DFT results

the RPA on formation and cohesion (on r²SCAN's orbitals) run on Sc2Co3Al9 (space group C2/c) finished: RPA cohesive energy = 4.08 eV/atom
the RPA on formation and cohesion (on r²SCAN's orbitals) run on Hf6Pd8Al3Sn3 (space group No. 115) finished: RPA cohesive energy = 5.07 eV/atom
the RPA on formation and cohesion (on r²SCAN's orbitals) run on Zr3WOs3 (space group No. 148) finished: RPA cohesive energy = 7.84 eV/atom
the RPA on formation and cohesion (on r²SCAN's orbitals) run on Ti2Ge (space group No. 194) finished: RPA cohesive energy = 4.92 eV/atom
the RPA on formation and cohesion (on r²SCAN's orbitals) run on Zr4Mn3Fe3Ni2 (space group No. 187) finished: RPA cohesive energy = 4.58 eV/atom
the RPA on formation and cohesion (on r²SCAN's orbitals) run on LiMgAs (space group No. 216) finished: RPA cohesive energy = 2.77 eV/atom